Computed values

a-HfO₂ with an OH site density of 6.7 sites/nm², reaction [C5H9O2]* + HfCl4 → Cl* + [C5H9O2]HfCl3* at a full inhibitor layer of pivalic acid (bound by tBuCOOH + OH* → C5H9O2* + H2O; 3.3 per nm²), 1.19 nm² cell by r2SCAN+rVV10 (remark: one patch of a glass that a learned potential made) -> Bader partial charge on the reacting O atom in the transition-state structure -1.30 e, Bader partial charge on the reacting Cl atom in the transition-state structure -0.67 e
amorphous SiO2 with 4.1 OH per nm², reaction O-H* + AlHMe2 → O-AlHMe* + CH4 (AlHMe2 = hydridodimethylaluminium) at a full inhibitor layer of (dimethylamino)trimethylsilane (bound by SiMe3(NMe2) + H* → SiC3H9* + C2H7N; 2.8 per nm²), 1.45 nm² cell by r2SCAN+rVV10 (remark: one patch of a glass that a learned potential made; the slab has a lower form) -> Bader partial charge on the reacting O atom in the transition-state structure -1.53 e, Bader partial charge on the reacting H atom in the transition-state structure 0.49 e, Bader partial charge on the reacting Al atom in the transition-state structure 2.41 e, Bader partial charge on the reacting C atom in the transition-state structure -0.71 e